Calculated properties

[DFT-r2SCAN] BaMg9Ga3 (C2/m): elastic stiffness constant C44 = 38.6 GPa, elastic stiffness constant C55 = 22.1 GPa, elastic stiffness constant C66 = 24.0 GPa, elastic stiffness constant C15 = 0.3 GPa, elastic stiffness constant C25 = -3.8 GPa, elastic stiffness constant C35 = 3.5 GPa
[DFT-r2SCAN] Ca8Pd2Sn (C2/m): elastic stiffness constant C11 = 54.8 GPa, elastic stiffness constant C12 = 19.7 GPa, elastic stiffness constant C13 = 21.2 GPa, elastic stiffness constant C22 = 66.6 GPa, elastic stiffness constant C23 = 15.5 GPa, elastic stiffness constant C33 = 46.9 GPa